Task: estimate the r²SCAN result for Mg2CdZn2S5 in I-4m2, #119.
Answer: theoretical density 3.429 g/cc, average nearest-neighbor distance ⟨d_NN⟩ 2.398 Å, a-axis lattice constant 3.943 Å, lattice parameter c 28.17 Å and average of the 4 shortest interatomic distances from the S site 2.424 Å